Simulation summary

compound  space group  method  remark  result
La4BiO4I  Cmmm  DFT-r2SCAN  -  volume per atom 23 A^3/atom
TiNb6Al  R-3m  linear response in r²SCAN  -  r2SCAN electron-phonon coupling strength 1.03
PdCu2Te  I4/mmm  DFT-r2SCAN  -  formation energy from the elements -0.1 eV atom⁻¹
γ-trititanium pentaoxide  -  PBEsol+U  without LO-TO splitting  ω_max(Γ) 739 cm⁻¹